With ωB97M-V//ωB97X-D3(BJ), we obtain for the gas-phase dissociation TaCl4(NHMe)⁺ → TaCl3(NHMe)⁺ + Cl (remark: not checked against measurements) a dissociation energy at 0 K of 1.52 eV.
Calculations on the gas-phase dissociation Si(CH2Ph)Cl3⁻ → SiCl3⁻ + CH2Ph with ωB97M-V//ωB97X-D3(BJ) (remark: not checked against measurements) yield a dissociation energy at 0 K of 0.92 eV.
Calculations on the gas-phase dissociation InMe(OtBu)⁻ → InMe + OtBu⁻ with ωB97M-V//ωB97X-D3(BJ) (remark: not checked against measurements) yield a dissociation energy at 0 K of 1.92 eV.
With ωB97M-V//ωB97X-D3(BJ), we obtain for the gas-phase dissociation TiCl3(NC4H8)⁺ → TiCl3⁺ + NC4H8 (ligand: pyrrolidino) (remark: not checked against measurements; the ion is at best metastable) a dissociation energy at 0 K of 3.62 eV.
With ωB97M-V//ωB97X-D3(BJ), we obtain for H-atom loss from the weakly bound gas-phase complex CHF3⁻ to give CF3⁻ (remark: not checked against measurements; the ion is at best metastable) a dissociation energy at 0 K of 1.74 eV.
With ωB97M-V//ωB97X-D3(BJ), we obtain for gas-phase cleavage of the parent ion SiFClBrI⁺ into the fragment ion SiClBrI⁺ and atomic F (remark: not checked against measurements) a dissociation energy at 0 K of 3.94 eV.
With ωB97M-V//ωB97X-D3(BJ), we obtain for the gas-phase dissociation B(vinyl)3⁺ → B(vinyl)2⁺ + C2H3 (remark: not checked against measurements) a dissociation energy at 0 K of 1.82 eV.
With ωB97M-V//ωB97X-D3(BJ), we obtain for the gas-phase dissociation W(NtBu)2⁺ → W(NtBu) + NtBu⁺ (rearranged) (remark: not checked against measurements) a dissociation energy at 0 K of 4.49 eV.
Calculations on the reaction Ru(CO)3(N2)⁺(g) → Ru(CO)3⁺(g) + N2(g) with ωB97M-V//ωB97X-D3(BJ) (remark: not checked against measurements; unsure, as CCSD(T) disagrees) yield a dissociation energy at 0 K of 0.95 eV.
Calculations on removal of one neutral iodine atom from gaseous BaI2⁻ to leave BaI⁻ with ωB97M-V//ωB97X-D3(BJ) (remark: not checked against measurements) yield a dissociation energy at 0 K of 3.78 eV.
Calculations on the splitting of a free, rearranged PbO2⁺ ion into neutral PbO and a singly charged oxygen cation with ωB97M-V//ωB97X-D3(BJ) (remark: not checked against measurements; unsure, as CCSD(T) disagrees) yield a dissociation energy at 0 K of 8.29 eV.
Calculations on the gas-phase dissociation SiMe3(OAc)⁺ → SiMe2(OAc)⁺ + CH3 with ωB97M-V//ωB97X-D3(BJ) (remark: not checked against measurements) yield a dissociation energy at 0 K of 0.22 eV.
Calculations on the gas-phase dissociation W(vinyl)F5⁻ → WF5⁻ + C2H3 with ωB97M-V//ωB97X-D3(BJ) (remark: not checked against measurements) yield a dissociation energy at 0 K of 3.06 eV.
With ωB97M-V//ωB97X-D3(BJ), we obtain for the gas-phase dissociation Mo(NtBu)2(OH)⁻ → Mo(NtBu)2⁻ + OH (remark: not checked against measurements) a dissociation energy at 0 K of 4.86 eV.
Calculations on the gas-phase dissociation i-C3F7CN⁺ (much stretched) → (CF3)2CCN⁺ + F (parent molecule: heptafluoroisobutyronitrile) with ωB97M-V//ωB97X-D3(BJ) (remark: not checked against measurements; DFT may falsely share the charge between the ion's pieces) yield a dissociation energy at 0 K of 2.76 eV.
With ωB97M-V//ωB97X-D3(BJ), we obtain for the gas-phase dissociation RuCl2(CO)2⁺ → RuCl2(CO) + CO⁺ (remark: not checked against measurements; a ground state's spin is unsure) a dissociation energy at 0 K of 6.22 eV.